First-principles data

[DFT (r2SCAN)] LaWN3 (space group R3c), (01-12) surface (remark: may be polar): surface energy = 1.70 J/m2
[hybrid DFT (HSE06)] tetragonal RaLa2Sc2O7 (space group No. 136): magnetic moment = 0.00 μB/atom
[DFT (r2SCAN)] tetragonal Y5Sb4 (space group No. 87): formation energy = -1.15 eV/atom
[DFT (r2SCAN)] hexagonal Ni2Ga (space group No. 194): formation energy = -0.30 eV/atom